We ran r2SCAN+rVV10 on the (10-2) surface plane of titanium telluride TiTe3 (P21/m) and found that its E_surf is 0.26 J m-2. We ran r2SCAN on the titanium zinc germanide Ti2ZnGe3 (Amm2) and found that its crystal density is 6.68 g/cm3, its decomposition energy ΔEd (compound minus competing phases) is 44 meV/atom, its E_coh is 4.13 eV/atom and its total DOS at the Fermi energy is 0.47 per eV per atom. We ran r2SCAN+rVV10 on ordered ZnTe0.2Se0.8 (I-4) and found that its enthalpy of formation is -0.76 eV/atom. We ran PBEsol+DMFT at 600 K with a fixed double counting on Mn5Al intermetallic (P-3m1) (double counting: fixed, bands: pbesol, kelvin: 600) and found that its relative DMFT spectral weight of the magnetic ions at the poorer gap edge (taken as 0 for no gap or a gap set by a wide band) is 0.00 % and its average long-lived magnetic moment of the Mn atoms from DMFT is 3.18 μB. When L12 FePd3 is calculated with r2SCAN, the crystal density is 10.83 g/cm3, the decomposition energy ΔEd (compound minus competing phases) is 2 meV/atom, the E_coh is 4.40 eV/atom and the total DOS at the Fermi energy is 0.46 per eV per atom. When LiCo2Ni5 intermetallic (Fmm2) is calculated with r2SCAN, the bulk modulus B is 182 GPa. When CdPo (F-43m) is calculated with r2SCAN+rVV10, the shear modulus is 11 GPa and the modulus of elasticity in tension is 30 GPa. We ran r2SCAN on A15 Mo3Si (Pm-3n) and found that its bulk modulus B is 265 GPa. We ran r2SCAN+rVV10 on the (011) surface plane of gamma-Ca2SiO4 (Pnma) and found that its E_surf is 1.36 J m-2. We ran AFQMC on cohesion (against r2SCAN) on Li4AgF5 (R-3m) and found that its auxiliary-field quantum Monte Carlo correction to the cohesive energy is 0.00 eV/atom. We ran G₀W₀@r2SCAN on cubic BaSnO3 and found that its calculated direct–fundamental quasiparticle gap difference (G₀W₀, electron–hole interaction neglected) is 0.46 eV. When FeSi-type CrSi (u: 8.3, j: 0.7, double counting: fixed, bands: r2scan, kelvin: 600) is calculated with r2SCAN+DMFT at 600 K with U = 8.3 eV, J = 0.7 eV and a fixed double counting, the relative DMFT spectral weight of the magnetic ions at the poorer gap edge (taken as 0 for no gap or a gap set by a wide band) is 0.00 %.